Simulation summary

* atomic S on the ferromagnetic Co(0001) surface, 2.1 S atoms/nm², most stable site: rev-vdW-DF2 smallest of the three sulfur vibration frequencies in the rigid-lattice approximation 188 cm⁻¹, S vib. freq. (fixed host, 2nd highest of 3 modes) 191 cm⁻¹, frequency ν of the stiffest of the three localized S modes with the host held fixed 335 cm⁻¹